{"compound": "ZnSc2SnO6", "space_group": "R3", "method": "GGA-PBEsol", "directionally averaged hole effective mass (harmonic mean) [m_0]": 1.832, "Voigt–Reuss–Hill shear modulus [GPa]": 64.23, "polycrystalline Young's modulus (Hill) [GPa]": 171.1, "C11 [GPa]": 286.1, "C12 [GPa]": 152.6}